## NiRh$_{2}$S$_{4}$ (Fd-3m), neutral Ni vacancy defect, Ni-rich growth conditions
DFT (r2SCAN) results
E$_{f}$: 1.66 eV

## NaCl-type BaO, neutral Ba vacancy defect, Ba-rich growth conditions
DFT (r2SCAN) results
E$_{f}$: 6.87 eV

## B$_{2}$CrNb$_{2}$ (P4/mbm), neutral B vacancy defect, B-rich growth conditions
DFT (r2SCAN) results
E$_{f}$: 3.24 eV

## Co$_{3}$Ru (P-6m2), neutral Ru vacancy defect, Ru-rich growth conditions
DFT (r2SCAN) results
E$_{f}$: 1.15 eV

## junitoite (CaZn$_{2}$Si$_{2}$O$_{7}$·H$_{2}$O), neutral H vacancy defect, H-rich growth conditions
DFT (r2SCAN) results
E$_{f}$: 3.15 eV

## molybdenite (MoS$_{2}$) (P6$_{3}$/mmc), neutral S vacancy defect, S-rich growth conditions
r2SCAN+rVV10 results
E$_{f}$: 3.10 eV

## Fe4Al3B2 (P4/mmm), neutral B vacancy, B-rich
DFT (r2SCAN) results
E$_{f}$: 1.89 eV

## Ga$_{3}$Ge$_{2}$MnSc$_{3}$ (P-62m), neutral Ge vacancy defect, Ge-rich growth conditions
DFT (r2SCAN) results
E$_{f}$: 1.70 eV

## FeSn$_{2}$ (I4/mcm), neutral Sn vacancy defect, Sn-rich growth conditions
DFT (r2SCAN) results
E$_{f}$: 1.17 eV

## NaCl-type BiSc, neutral Sc vacancy defect, Sc-rich growth conditions
r2SCAN+rVV10 results
E$_{f}$: 3.09 eV

## BaSe$_{3}$Ti (P6$_{3}$/mmc), neutral Ba vacancy defect, Ba-rich growth conditions
r2SCAN+rVV10 results
remark: Another defect let the crystal relax to a form that is 11 meV per atom lower, so the crystal is unstable at 0 K, and these numbers are for the undistorted form
E$_{f}$: 6.51 eV

## GeMgO$_{6}$Te (P-31c), neutral Mg vacancy defect, Mg-rich growth conditions
DFT (r2SCAN) results
E$_{f}$: 11.29 eV

## Cs$_{2}$LiNbS$_{4}$ (P-1), neutral Li vacancy defect, Li-rich growth conditions
r2SCAN+rVV10 results
E$_{f}$: 3.77 eV

## CuNaTe (P4/nmm), neutral Na vacancy defect, Na-rich growth conditions
DFT (r2SCAN) results
E$_{f}$: 1.37 eV

## Pd7Se2 (P21/c), neutral Pd vacancy, site 4e at 0.47 0.6 0.65, Pd-rich
DFT (r2SCAN) results
E$_{f}$: 0.40 eV

## InPd$_{2}$Pr$_{2}$ (P4/mbm), neutral Pr vacancy defect, Pr-rich growth conditions
DFT (r2SCAN) results
E$_{f}$: 3.34 eV

## Ga$_{2}$LaNi (Cmmm), neutral Ni vacancy defect, Ni-rich growth conditions
DFT (r2SCAN) results
E$_{f}$: 1.46 eV

## Ti2Ir9Zn (P4/mmm), neutral Zn vacancy, Zn-rich
DFT (r2SCAN) results
E$_{f}$: 2.29 eV

## enstatite (MgO$_{3}$Si), neutral O vacancy defect, O-rich growth conditions, 8c site at fractional coordinates (0.17, 0.2, 0.72)
DFT (r2SCAN) results
E$_{f}$: 6.01 eV

## CoErSi$_{2}$ (Cmcm), neutral Co vacancy defect, Co-rich growth conditions
DFT (r2SCAN) results
E$_{f}$: 1.15 eV

## brannerite-type ZnV2O6 (C2/m), neutral V vacancy, V-rich
DFT (r2SCAN) results
E$_{f}$: 11.56 eV

## ZnC$_{4}$O$_{4}$·2H$_{2}$O (C2/c), neutral C vacancy defect, 8f (0.04, 0.37, 0.34), under carbon-rich growth conditions
DFT (r2SCAN) results
E$_{f}$: 1.83 eV

## BiTeO4 (C2), neutral Te vacancy, site 4c at 0.23 0.63 0.64, Te-rich
DFT (r2SCAN) results
E$_{f}$: 5.95 eV

## Co8RuS8 (Fm-3m), neutral Co vacancy, Co-rich
DFT (r2SCAN) results
E$_{f}$: 0.61 eV

## BaBi$_{2}$O$_{4}$ (C2/m), neutral Bi vacancy defect, 4i site at (0.43, 0, 0.74), Bi-rich conditions
r2SCAN+rVV10 results
E$_{f}$: 5.05 eV

## CoO$_{6}$Sr$_{2}$Te (P2$_{1}$/c), neutral Co vacancy defect, Co-rich growth conditions
r2SCAN+U results
E$_{f}$: 4.04 eV

## P$_{3}$PrZn$_{3}$ (P6$_{3}$/mmc), neutral Zn vacancy defect, 4f site at (1/3, 2/3, 0.63), Zn-rich limit
DFT (r2SCAN) results
E$_{f}$: 1.44 eV

## Ba$_{3}$O$_{5}$Ti (I4/mcm), neutral O vacancy defect, O-rich growth conditions, 4c site at fractional coordinates (0, 0, 0)
DFT (r2SCAN) results
E$_{f}$: 6.17 eV

## Bi$_{2}$Cr$_{3}$O$_{8}$ (P6$_{3}$mc), neutral Bi vacancy defect, 2b site (1/3, 2/3, 0), Bi-rich conditions
r2SCAN+U results
E$_{f}$: 3.79 eV

## Zr5AgPb3 (P63/mcm), neutral Zr vacancy, site 6g at 0.28 0 0.25, Zr-rich
DFT (r2SCAN) results
E$_{f}$: 1.13 eV

## C$_{5}$Ti$_{6}$ (C2/m), neutral Ti vacancy defect, 8j, frac. coords. 0.24 0.18 0.25, μ_Ti at the Ti-rich limit
DFT (r2SCAN) results
E$_{f}$: 6.88 eV

## NiPt$_{3}$Si$_{4}$Y$_{2}$ (P-4m2), neutral Y vacancy defect, Y-rich growth conditions
DFT (r2SCAN) results
E$_{f}$: 4.50 eV